Simulation summary

The (100) surface of Sc2Zn2Sn in P4/mbm (10.2 Å film) was studied in DFT (PBEsol), where its E_vac − EF equals 3.6 eV.

Within DFT (r2SCAN), the (001) surface of Nb2VC2 in C2/m (16.5 Å film) is found to have an E_vac − EF of 3.2 eV.

hexagonal KHBr2 (11-20) in P6_3/mmc, hexagonal (5.1 Å film) was studied in hybrid DFT (HSE06), where its ionization potential (IP) equals 7.7 eV.

Within hybrid DFT (HSE06), rhombohedral HfZrCS (11-20) in R3m, rhombohedral (8.4 Å film) is found to have an E_vac − EF of 3.4 eV.

Within DFT (PBEsol), hexagonal Ti3AsSe3 (0001) in P6_3/m, hexagonal (5.3 Å film) is found to have a surface energy σ of 1.1 J/m^2.

monoclinic PbSn5S6 in C2/m, monoclinic was studied in PET-MAD-S 1.6 (machine-learned potential), where its atomic volume equals 25 Å3/atom.

A Ga-for-B substitution (next to 3 P and 1 Sb) in orthorhombic B3P2Sb in Imm2, orthorhombic (1 in 27) was studied in DFT (PBEsol), where its energy of substitution equals 1.1 eV.

Within DFT (r2SCAN), tetragonal HfTiZr6Pd4 in I4mm, tetragonal is found to have a heat of formation of -0.5 eV/atom.